Calculated properties

formula  symmetry  functional  result
RbZnGaBr6  P312  vdW-DF3-opt2  shear modulus (Hill average) 7.26 GPa; Young's modulus (Hill average) 19.31 GPa; elastic constant C11 39.26 GPa; elastic constant C12 18.45 GPa; elastic constant C13 13.49 GPa
hexagonal intermetallic NbNi2  P6/mmm, hexagonal  HSE06  volume 13 Å³ per atom